tetragonal intermetallic U₂Co₂In in P4/mbm, no. 127 by PBEsol => density of states within about 0.2 eV of the Fermi level 1.554 states/eV per atom
VAu in P21/m, (010) surface, 5.5 Å film by HSEsol+SOC => density of states within about 0.2 eV of the Fermi level 0.551 states/eV per atom
intermetallic CaZnGa₃, thin (100)-oriented layer, ca. 8 Å thick, outermost calcium exchanged for magnesium by PBEsol (remark: doubtful) => density of states within about 0.2 eV of the Fermi level 0.386 states/eV per atom
Mg2LaInSi in I4mm, (100) surface, 6.6 Å film by AM05 (remark: doubtful) => density of states within about 0.2 eV of the Fermi level 0.789 states/eV per atom
CaYPd4Al2 in P-6m2, (11-20) surface, 10.8 Å film by HSE06 => density of states within about 0.2 eV of the Fermi level 0.437 states/eV per atom
hexagonal zirconium gallium tin carbide (Zr₄GaSnC₂) in P6̄m2, no. 187 by r2SCAN => density of states within about 0.2 eV of the Fermi level 0.292 states/eV per atom
orthorhombic intermetallic Cu₂ZnAl₂ in Pmmn, no. 59, (100) face, film thickness 8.1 Å by r2SCAN => density of states within about 0.2 eV of the Fermi level 0.333 states/eV per atom
tetragonal intermetallic Y₅ScCu₄ in P4/mmm, no. 123 by PBEsol => density of states within about 0.2 eV of the Fermi level 0.821 states/eV per atom, shear modulus (Hill average) 35.76 GPa, Young's modulus (Hill average) 91.15 GPa, elastic constant C11 120.4 GPa, elastic constant C12 43.51 GPa, elastic constant C13 45.04 GPa
tetragonal intermetallic Mg₂La₃Ag in P4/mmm, no. 123, (101) face, film thickness 11.0 Å by PBEsol => density of states within about 0.2 eV of the Fermi level 1.117 states/eV per atom
orthorhombic intermetallic Pd₄Ag in Immm, no. 71, (110) face, film thickness 9.0 Å by HSE06 => density of states within about 0.2 eV of the Fermi level 0.881 states/eV per atom
orthorhombic Cu₃AsSe₄ in Pmn2₁, no. 31, (110) face, film thickness 10.1 Å by LDA => density of states within about 0.2 eV of the Fermi level 0.590 states/eV per atom
monoclinic intermetallic Ca₃PdCu in P2₁/m, no. 11, (010) face, film thickness 6.3 Å by r2SCAN => density of states within about 0.2 eV of the Fermi level 0.605 states/eV per atom
tetragonal titanium niobium nitride (Ti₂Nb₃N₅) in I4/mmm, no. 139 by HSE06 => density of states within about 0.2 eV of the Fermi level 0.348 states/eV per atom
Sc2InS in R-3m, (11-20) surface, 3.5 Å film by r2SCAN+D3(BJ) => density of states within about 0.2 eV of the Fermi level 0.959 states/eV per atom
trigonal intermetallic TiNbMo in P3m1, no. 156, (112̄0) face, film thickness 11.2 Å by r2SCAN => density of states within about 0.2 eV of the Fermi level 1.131 states/eV per atom
LuZnSn2, (100) film, about 8 Å thick by SG4 (remark: doubtful) => density of states within about 0.2 eV of the Fermi level 0.615 states/eV per atom
tetragonal copper germanide (Cu₂Ge) in P4/nmm, no. 129, (001) face, film thickness 11.9 Å by WC (remark: doubtful) => density of states within about 0.2 eV of the Fermi level 0.374 states/eV per atom
cubic intermetallic ZrTiMoPd in F4̄3m, no. 216, (110) face, film thickness 9.1 Å by PBEsol => density of states within about 0.2 eV of the Fermi level 0.826 states/eV per atom
monoclinic NbWS₃Se in Pm, no. 6, 2D sheet, 2-layer by TM => density of states within about 0.2 eV of the Fermi level 0.434 states/eV per atom
orthorhombic magnesium palladium fluoride (MgPdF₄) in Cmmm, no. 65, (010) face, film thickness 10.0 Å by r2SCAN => density of states within about 0.2 eV of the Fermi level 0.680 states/eV per atom
monoclinic intermetallic ZrTi₂Nb₆ in C2/m, no. 12, (010) face, film thickness 9.2 Å by AM05 => density of states within about 0.2 eV of the Fermi level 1.453 states/eV per atom
tetragonal intermetallic Ca₅Pd₄Ag in P4/mmm, no. 123, (110) face, film thickness 7.4 Å by HSE06 => density of states within about 0.2 eV of the Fermi level 0.333 states/eV per atom
FeCr2Se4 in C2/m, (110) surface, 6.8 Å film by r2SCAN => density of states within about 0.2 eV of the Fermi level 0.437 states/eV per atom, spin polarisation near the Fermi level 22.29 %, largest spin moment on one atom 3.330 μB
orthorhombic intermetallic Fe₃PtNi₂ in Cmmm, no. 65, (100) face, film thickness 3.6 Å by PBEsol => density of states within about 0.2 eV of the Fermi level 0.945 states/eV per atom, spin polarisation near the Fermi level -61.66 %, largest spin moment on one atom 2.959 μB